SrBi2O4 (#166) | CAM-B3LYP | calculated bandgap 5.83 eV